Q: What does r2SCAN give for monoclinic V₂OH₂F₂ (C2/c, no. 15) ([010]–[001] shear strain: +3.6%)?
A: The total magnetic moment per atom is 0.57 μB per atom.

Task: estimate the PBEsol result for rhombohedral CrFe₃ (R3̄m, no. 166).
Answer: total magnetic moment per atom 1.41 μB per atom

Q: What does MS-PBEl give for LaMn2GeSi (I4mm) (+1% biaxial strain in the (001) plane)?
A: The total magnetic moment per atom is 0.86 μB per atom.

Task: estimate the LDA result for orthorhombic CrAsSiO (Pmmn, no. 59) (magnetic moments in a 90° spiral).
Answer: total magnetic moment per atom 0.00 μB per atom

Q: What does PBEsol give for antiperovskite tetracobalt nitride (at 16 GPa)?
A: The total magnetic moment per atom is 1.20 μB per atom.

Task: estimate the r2SCAN result for tetragonal NpRh₂Ge₂ (I4/mmm, no. 139) (biaxial ε_∥ = +0.5%, (110) plane).
Answer: total magnetic moment per atom 0.87 μB per atom

Task: estimate the r2SCAN result for YbMnSb2 (P4/nmm) (spins up-down-up-down) (remark: 4f moments left out).
Answer: total magnetic moment per atom 0.00 μB per atom

Task: estimate the PBEsol result for monoclinic Cr₂ZrS₄ (C2/m, no. 12) (ferromagnetic (001) sheets with alternating magnetization).
Answer: total magnetic moment per atom 0.00 μB per atom

Task: estimate the PBEsol result for orthorhombic Co₅GaC₂ (Immm, no. 71) (biaxial ε_∥ = +0.5%, (001) plane).
Answer: total magnetic moment per atom 0.00 μB per atom

Task: estimate the r2SCAN result for tetragonal FeCo₄Zn₅ (P4/mmm, no. 123).
Answer: total magnetic moment per atom 0.90 μB per atom

Task: estimate the EV93 result for orthorhombic V₂SSe₃ (Pmm2, no. 25).
Answer: total magnetic moment per atom 0.33 μB per atom

Task: estimate the PBEsol result for cubic FeCo₇ (Fm3̄m, no. 225) (biaxial ε_∥ = +1%, (001) plane).
Answer: total magnetic moment per atom 1.72 μB per atom

Task: estimate the HSE06 result for hexagonal NbFeAs (P6̄2m, no. 189) (remark: not the ground state).
Answer: total magnetic moment per atom 0.88 μB per atom

Task: estimate the LDA result for monoclinic AgMnInTe₃ (Cm, no. 8) (all spins aligned parallel).
Answer: total magnetic moment per atom 0.80 μB per atom

Task: estimate the SCAN+rVV10 result for trigonal CuAlF₆ (P3̄, no. 147) (biaxial ε_∥ = -2.4%, (0001) plane).
Answer: total magnetic moment per atom 0.16 μB per atom

Q: What does HSEsol give for cubic MgCr₅O₈ (F4̄3m, no. 216)?
A: The total magnetic moment per atom is 1.14 μB per atom.

Q: What does WC give for MnNi5Al (P4/mmm) (remark: not the ground state)?
A: The total magnetic moment per atom is 0.00 μB per atom.

Task: estimate the r2SCAN result for LaCrH6 (R-3m).
Answer: total magnetic moment per atom 0.00 μB per atom

Task: estimate the r2SCAN result for V4O5 (I4/m).
Answer: total magnetic moment per atom 1.11 μB per atom

Task: estimate the BEEF-vdW result for trigonal VMo₃S₇Te (P3m1, no. 156).
Answer: total magnetic moment per atom 0.07 μB per atom

Task: estimate the PBEsol result for trigonal V₃Si₅C₈ (P3m1, no. 156) (remark: doubtful: the cells may be in different spin or electronic states, so their differences needn't come from the stated change).
Answer: total magnetic moment per atom 0.01 μB per atom

Q: What does PBEsol give for FeCo3Pt (P21/m) (+1.5% biaxial strain in the (001) plane, other dimensions held)?
A: The total magnetic moment per atom is 1.62 μB per atom.

Task: estimate the HSE06 result for monoclinic BiCrCl₆ (C2, no. 5) (cell parameters taken from BiCrBr₆).
Answer: total magnetic moment per atom 0.38 μB per atom

Task: estimate the LDA result for trigonal Fe₂Co₃Ga (P3̄m1, no. 164).
Answer: total magnetic moment per atom 1.53 μB per atom